DFT results

crystal, symmetry, theory, ν (Hill average), polycrystalline longitudinal sound velocity [km/s], transverse elastic wave velocity in the polycrystal [km/s], Debye temperature from elastic constants [K]
cubic C4V3Zr, No. 221, WC, 0.220, 9.366, 5.610, 861.7